DFT results

| crystal | symmetry | system | theory | remark | result |
|---|---|---|---|---|---|
| yttrium oxide fluoride | P21/c, monoclinic | fluorine vacancy | DD-RSH-CAM | further charges may be stable | transition level above valence band (+1/0) 5.76 eV; transition level below conduction band (+1/0) 2.85 eV; transition level above valence band (0/-1) 6.80 eV; transition level below conduction band (0/-1) 1.81 eV |
| Cu6TaNbSe8 | F-43m, cubic | copper-on-niobium antisite | HSE06 hybrid DFT | - | transition level above valence band (+1/0) 0.03 eV; transition level below conduction band (+1/0) 2.27 eV; transition level above valence band (0/-1) 0.74 eV; transition level below conduction band (0/-1) 1.55 eV; transition level above valence band (-1/-2) 1.88 eV; transition level below conduction band (-1/-2) 0.42 eV |
| Er2MgSe4 | Fd-3m, cubic | erbium self-interstitial | r2SCAN+rVV10 with HSE06 band edges | further charges may be stable | unpaired electrons outside 4f shells (charge +3) 0.00; unpaired electrons outside 4f shells (charge +2) 1 |
| Ag2HgSiSe2S2(100) | C2, monoclinic | outermost layer half a plane of Ag, subsurface Se, from the bulk band edges | HSE06 hybrid DFT | - | electron affinity 4.22 eV |
| TlCl2(112) | I41/a, tetragonal | outermost layer Cl, subsurface 2 Cl | r2SCAN+rVV10 | - | tensile surface stress averaged over directions 0.2 N/m |
| Zr4NiP | P4/mcc, tetragonal | neutral nickel vacancy, in the nickel-rich limit | r2SCAN meta-GGA | - | formation energy 2.02 eV |
| Rb2Na3ReO6 | C2/m | N on O's site, site 8j at 0.22 0.37 0.7 | r2SCAN with HSE06 band edges | - | zero phonon line (hole capture at charge -1) 2.07 eV; relaxation energy (hole capture at charge -1) 1.05 eV; mean phonon energy (hole capture at charge -1) 36 meV; lower bound on the Huang Rhys factor (hole capture at charge -1) 29.3; classical barrier to nonradiative capture (hole capture at charge -1) 0.25 eV; emission peak if radiative (hole capture at charge -1) 1.03 eV |
| CsCl-type thorium monotelluride(111) | - | outermost layer Th, subsurface Te | r2SCAN+rVV10 | - | work function 2.82 eV |
| Nb3B4(001) | Immm, orthorhombic | outermost layer Nb, subsurface B | r2SCAN meta-GGA | - | outer atoms move out from slab middle (Nb) -0.06 Å |
| Hf3TiO8 | I-42m, tetragonal | oxygen self-interstitial, at the allowed chemical potentials that minimize its formation energy | r2SCAN with HSE06 band edges | - | formation energy with Fermi level in mid gap 2.56 eV |
| ZnGa2Se4 | P-42m | self-trapped electron | r2SCAN meta-GGA | no self-trapped carrier was found | trapping energy 0.00 eV |
| Sc3ZrSb4 | Cmmm | (201) surface, ending in Sc3ZrSb4 over Sc3ZrSb4 | r2SCAN+rVV10 | - | tensile surface stress averaged over directions 1.6 N/m |